Calculated properties

When Al₄P₂AsSb (space group #8) (+3% uniaxial strain along [010]) is calculated with GFN1-xTB (tight binding), the E_strain is 4.731 meV atom⁻¹ and the σ (uniaxial, tension positive) is 2.217 GPa.
When Ti₂ZrMoC₄ (space group #12) (+2.25% biaxial strain in the (001) plane, other dimensions held) is calculated with PET-OMat-S (machine-learned potential), the E_strain is 20.18 meV atom⁻¹ and the average of the two in-plane principal stresses (tension taken as positive) is 12.52 GPa.
We ran PET-MAD-S 1.6+D3(BJ) (machine-learned potential) on LaScSi₂O₇ (space group #5) (+1.6% biaxial strain in the (010) plane) and found that its E_strain is 4.782 meV atom⁻¹ and its average of the two in-plane principal stresses (tension taken as positive) is 3.813 GPa.
When tetradymite-type Sb₂SeTe₂ (space group #166) (+3% uniaxial strain along [11-20], other dimensions held) is calculated with DFT-LDA, the E_strain is 6.954 meV atom⁻¹ and the σ (uniaxial, tension positive) is 2.472 GPa.
When ilmenite-type NiTiO₃ (-1.2% uniaxial strain along [1-100]) is calculated with PET-OMat-S (machine-learned potential), the E_strain is 1.114 meV atom⁻¹ and the σ (uniaxial, tension positive) is -2.792 GPa.
When HfZrTi₂Se₈ (space group #21) (-1.5% biaxial strain in the (010) plane) is calculated with r²SCAN, the E_strain is 7.027 meV atom⁻¹ and the average of the two in-plane principal stresses (tension taken as positive) is -2.963 GPa.
When Ga4Te3S (space group P3m1) (-3% biaxial strain in the (0001) plane, other dimensions held) is calculated with PET-OMat-S+D3(BJ) (machine-learned potential), the E_strain is 16.24 meV atom⁻¹ and the average of the two in-plane principal stresses (tension taken as positive) is -3.345 GPa.
We ran GGA-PBE on MgZnO₂ (space group #115) (+1.5% shear strain between [100] and [001]) and found that its E_strain is 0.605 meV atom⁻¹ and its shear stress τ is 1.066 GPa.
When La₃Ag₃Si₂Ge (space group #174) (+0.5% biaxial strain in the (0001) plane) is calculated with r²SCAN, the E_strain is 0.362 meV atom⁻¹ and the average of the two in-plane principal stresses (tension taken as positive) is 0.579 GPa.
When SiO₂ (space group #181) (-1.5% uniaxial strain along [1-100]) is calculated with GGA-PBEsol, the E_strain is 1.280 meV atom⁻¹ and the σ (uniaxial, tension positive) is -1.794 GPa.
When InAlPSb (space group #25) (-1% biaxial strain in the (001) plane) is calculated with GGA-PBE, the E_strain is 1.639 meV atom⁻¹ and the average of the two in-plane principal stresses (tension taken as positive) is -0.850 GPa.
We ran r²SCAN on cubic LaTiO₃ (+2.4% biaxial strain in the (001) plane) (remark: doubtful) and found that its E_strain is 13.43 meV atom⁻¹.
We ran GGA-PBE on Cu₂Al₂SbPCl₂ (space group #5) (+0.8% biaxial strain in the (100) plane) and found that its E_strain is 0.747 meV atom⁻¹ and its average of the two in-plane principal stresses (tension taken as positive) is 0.631 GPa.
We ran PET-MAD-S 1.6 (machine-learned potential) on rock-salt TiN (space group Fm-3m) (+3% biaxial strain in the (001) plane) and found that its E_strain is 29.24 meV atom⁻¹ and its average of the two in-plane principal stresses (tension taken as positive) is 15.21 GPa.
We ran GGA-PBE on PbSi₇C₈ (space group #156) (-1% uniaxial strain along [0001]) and found that its E_strain is 1.675 meV atom⁻¹ and its σ (uniaxial, tension positive) is -4.678 GPa.
When Ge₂SiN₄ (space group #74) (+1.8% shear strain between [001] and [100]) is calculated with MACE-MPA-0 (machine-learned potential), the E_strain is 2.185 meV atom⁻¹ and the shear stress τ is 4.080 GPa.
When ferroelectric LiTaO₃ (+0.8% uniaxial strain along [0001]) is calculated with PET-OMat-S (machine-learned potential), the E_strain is 0.502 meV atom⁻¹ and the σ (uniaxial, tension positive) is 1.793 GPa.
When S (space group #152) (+0.8% biaxial strain in the (11-20) plane) is calculated with PBE+D4, the E_strain is 0.682 meV atom⁻¹ and the average of the two in-plane principal stresses (tension taken as positive) is 0.599 GPa.
When RuCuAl₂ (space group #65) (-0.5% biaxial strain in the (100) plane) is calculated with PET-MAD-S 1.6 (machine-learned potential), the E_strain is 0.566 meV atom⁻¹ and the average of the two in-plane principal stresses (tension taken as positive) is -1.379 GPa.
When VMoO₅ (space group #85) (+2.4% shear strain between [001] and [110]) is calculated with PET-OMat-S (machine-learned potential), the E_strain is 0.318 meV atom⁻¹ and the shear stress τ is 0.316 GPa.
When rhombohedral BaTiO3 (space group R3m) (+3% biaxial strain in the (0001) plane, other dimensions held) is calculated with WC, the E_strain is 22.22 meV atom⁻¹ and the average of the two in-plane principal stresses (tension taken as positive) is 8.421 GPa.
We ran PET-OMat-S (machine-learned potential) on 4H-SiC (space group #186) (-2.4% uniaxial strain along [0001]) and found that its E_strain is 10.34 meV atom⁻¹ and its σ (uniaxial, tension positive) is -13.21 GPa.
When TiBi₂AlO₆ (space group #148) (+1.2% biaxial strain in the (0001) plane) is calculated with PET-OMat-S (machine-learned potential), the E_strain is 3.249 meV atom⁻¹ and the average of the two in-plane principal stresses (tension taken as positive) is 3.623 GPa.
We ran EAM (force field) on Fe₆Co₅Ni (space group #65) (+1% biaxial strain in the (100) plane) and found that its E_strain is 0.820 meV atom⁻¹ and its average of the two in-plane principal stresses (tension taken as positive) is 1.203 GPa.
We ran PBE+D3 on In₄AlAs₅ (space group #119) (-1.6% uniaxial strain along [100]) and found that its E_strain is 1.676 meV atom⁻¹ and its σ (uniaxial, tension positive) is -1.227 GPa.
We ran PET-OMat-S (machine-learned potential) on orthorhombic SrRuO₃ (+1.2% biaxial strain in the (100) plane) and found that its E_strain is 2.956 meV atom⁻¹ and its average of the two in-plane principal stresses (tension taken as positive) is 3.149 GPa.
We ran GFN1-xTB (tight binding) on SnSi2Ge3 (space group P3m1) (-1% uniaxial strain along [0001]) and found that its E_strain is 0.836 meV atom⁻¹ and its σ (uniaxial, tension positive) is -1.082 GPa.
When SnGe₃O₈ (space group #47) (-1.5% biaxial strain in the (001) plane) is calculated with PET-MAD-S 1.6 (machine-learned potential), the E_strain is 9.707 meV atom⁻¹ and the average of the two in-plane principal stresses (tension taken as positive) is -10.70 GPa.
When stannite Cu₂HgSnSe₄ (space group #121) (+4.5% uniaxial strain along [001]) is calculated with DFT-LDA, the E_strain is 5.653 meV atom⁻¹ and the σ (uniaxial, tension positive) is 1.826 GPa.
We ran SevenNet-l3i5+D3(BJ) (machine-learned potential) on Zn₂PCl (space group #156) (+3% biaxial strain in the (0001) plane, other dimensions held) and found that its E_strain is 14.77 meV atom⁻¹ and its average of the two in-plane principal stresses (tension taken as positive) is 3.236 GPa.
We ran Stillinger-Weber (force field) on CdZn4SSe4 (space group R3m) (-0.75% uniaxial strain along [0001]) and found that its E_strain is 0.385 meV atom⁻¹ and its σ (uniaxial, tension positive) is -0.692 GPa.
We ran PET-OMAD-S (machine-learned potential) on corundum-type Ga₂O₃ (-1% uniaxial strain along [0001]) and found that its E_strain is 0.760 meV atom⁻¹ and its σ (uniaxial, tension positive) is -2.561 GPa.